First-principles data

Q: What does PET-OMat-S (machine-learned potential) give for a (11-20)-oriented rhombohedral Sc<sub>4</sub>PtAu<sub>2</sub>Zn surface in No. 166 (4.7 Å film)?
A: The surface energy per unit area is 1.07 J/m2.

Q: What does r²SCAN give for rhombohedral Lu<sub>8</sub>O<sub>8</sub>H<sub>5</sub>F<sub>3</sub> in No. 160?
A: The harmonic mean of the directional hole effective masses is 2.249 m_e and the energy of mixing ΔE<sub>mix</sub> (reference states: LuOF and LuOH, both in space group R-3m) is 11.61 meV atom⁻¹.

Q: What does r²SCAN give for a (100)-oriented triclinic SrCl<sub>4</sub> surface in No. 2 (15.3 Å film)?
A: The calculated E<sub>g</sub>^dir is 2.797 eV.

Task: estimate the GGA-PBEsol result for tetragonal ZrTi<sub>2</sub>Mn in No. 123.
Answer: calculated E<sub>gap</sub> 0.00 eV

Q: What does HSE03 give for a (001)-oriented tetragonal Hf<sub>5</sub>C<sub>4</sub>N surface in No. 87 (9.2 Å film) (remark: doubtful: it includes the strain energy of another functional's geometry)?
A: The surface energy per unit area is 1.80 J/m2.

Task: estimate the MACE-MPA-0+D3(BJ) (machine-learned potential) result for a sheet of AgNCO in P21/m (1 layer).
Answer: formation energy -0.24 eV per atom

Q: What does GGA-PBEsol give for hexagonal NbMnAs in No. 189 (remark: not the ground state)?
A: The elastic stiffness c13 is 176.7 GPa, the elastic stiffness c33 is 293.9 GPa, the elastic stiffness c44 is 127.0 GPa, the highest spin magnetic moment among all atomic sites is 1.408 μ_B, the Poisson's ratio (Hill) is 0.310 and the polycrystalline longitudinal elastic wave velocity v<sub>l</sub> is 6.152 km s⁻¹.

Task: estimate the PBEsol+DMFT result for tetragonal Ti<sub>2</sub>Si in No. 140.
Answer: largest paramagnetic-state d-shell local moment at long times 0.089 μ_B, largest instantaneous d-electron local moment 1.645 μ_B and quasiparticle mass enhancement factor m*/m<sub>b</sub> 1.171

Q: What does rVV10 give for a nanosheet of tetragonal Nb<sub>2</sub>Te in No. 129 (1 layer)?
A: The WF is 3.97 eV.

Task: estimate the GGA-PBEsol result for C-site B (next to 2 Ta and 4 Ti) in cubic TaTi<sub>3</sub>C<sub>4</sub> in No. 221 (1 in 16) (remark: doubtful).
Answer: ΔE<sub>sub</sub> 0.68 eV

Task: estimate the MACE-MPA-0 (machine-learned potential) result for orthorhombic IrAsTe in No. 29.
Answer: volume per atom 20.3 A^3/atom

Q: What does LDA give for neutral antisite Sb on the Te sublattice (site 2 of 3) in triclinic SbGaTe<sub>3</sub> in No. 2 (30-atom cell, from the pure elements) (remark: doubtful: it includes the strain energy of another functional's geometry)?
A: The energy of formation is 0.82 eV.

Task: estimate the HSE result for hexagonal Zr<sub>6</sub>GaSb<sub>2</sub> in No. 189.
Answer: formation energy -0.78 eV per atom

Task: estimate the r2SCAN+SOC result for hexagonal Ti<sub>3</sub>PtC<sub>2</sub> in No. 194.
Answer: density of states N(E) averaged over approximately E<sub>F</sub> ± 0.4 eV 0.503 states/eV per atom

Q: What does GGA-PBEsol give for the (11-20) surface of MoRu2Co in P-6m2 (8.1 Å film)?
A: The WF is 4.30 eV.

Task: estimate the r2SCAN+SOC result for the (10-10) surface of LaIrSn in P-62m (6.4 Å film) (remark: doubtful: it includes the strain energy of another functional's geometry).
Answer: surface energy per unit area 1.14 J/m2

Task: estimate the GGA-PBEsol result for the neutral Zn vacancy (site 1 of 3) in orthorhombic MgZn<sub>6</sub>O<sub>7</sub> in No. 44 (28-atom cell) (remark: doubtful: the moment doesn't fit the electron count, so bands are partly filled on this k-mesh).
Answer: M<sub>tot</sub> per cell 1.775 μ_B and highest spin magnetic moment among all atomic sites 0.308 μ_B

Q: What does LDA give for orthorhombic CsKMoOF<sub>5</sub> in No. 44?
A: The highest spin magnetic moment among all atomic sites is 0.817 μ_B.

Task: estimate the HSE result for a (110)-oriented slab of MgScAu<sub>2</sub> (about 9 Å thick, with Ag for the outermost Au).
Answer: calculated E<sub>gap</sub> 0.00 eV

Task: estimate the SOGGA result for a neutral native Ge interstitial in monoclinic Co<sub>3</sub>NiGe<sub>8</sub> in No. 5 (36-atom cell, from the pure elements) (remark: doubtful: it includes the strain energy of another functional's geometry).
Answer: energy of formation 2.21 eV

Q: What does r²SCAN give for a (10-10)-oriented trigonal Mn<sub>2</sub>Co<sub>3</sub>Ge surface in No. 164 (6.9 Å film)?
A: The net spin moment is 1.75 μB per atom.

Task: estimate the r²SCAN result for the neutral Cd vacancy (site 2 of 2) in triclinic Cd<sub>4</sub>Sn<sub>5</sub>GeO<sub>16</sub> in No. 2 (26-atom cell, from the pure elements).
Answer: energy of formation 5.66 eV

Q: What does LDA give for tetragonal LaCdInGaAl<sub>4</sub> in No. 99?
A: The density of states N(E) averaged over approximately E<sub>F</sub> ± 0.4 eV is 0.386 states/eV per atom.

Task: estimate the HSE12+SOC result for a (010)-oriented monoclinic SrInClBr<sub>2</sub> surface in No. 11 (11.8 Å film).
Answer: calculated E<sub>gap</sub> 4.39 eV

Q: What does HSE give for rhombohedral SrMnF<sub>6</sub> in No. 166?
A: The net spin moment is 0.38 μB per atom.

Task: estimate the r2SCAN+rVV10+SOC result for the neutral Te vacancy in tetragonal In<sub>2</sub>AlTe<sub>4</sub> in No. 121 (28-atom cell).
Answer: density of states N(E) averaged over approximately E<sub>F</sub> ± 0.4 eV 0.235 states/eV per atom

Q: What does BEEF-vdW give for monoclinic Y<sub>6</sub>AuAg<sub>5</sub> in No. 10 (remark: doubtful: it includes the strain energy of another functional's geometry)?
A: The formation energy is -0.40 eV per atom.

Task: estimate the rMS-RPBEl result for the neutral Al vacancy in Heusler HfNi<sub>2</sub>Al in No. 225 (32-atom cell).
Answer: density of states N(E) averaged over approximately E<sub>F</sub> ± 0.4 eV 0.652 states/eV per atom

Q: What does r²SCAN give for a (001)-oriented tetragonal Ti<sub>4</sub>Pd<sub>4</sub>Zn surface in No. 139 (5.7 Å film)?
A: The surface energy per unit area is 1.92 J/m2.

Q: What does GGA-PBEsol give for a (110)-oriented tetragonal NbNi surface in No. 123 (7.6 Å film)?
A: The surface energy per unit area is 2.55 J/m2.

Task: estimate the HISS result for the (010) surface of SrAu2SiSe4 in I222 (19.3 Å film).
Answer: calculated E<sub>gap</sub> 2.32 eV

Q: What does HSE give for a neutral native Zn interstitial in trigonal BaMgZn<sub>2</sub>Al<sub>2</sub> in No. 164 (24-atom cell)?
A: The density of states N(E) averaged over approximately E<sub>F</sub> ± 0.4 eV is 0.386 states/eV per atom.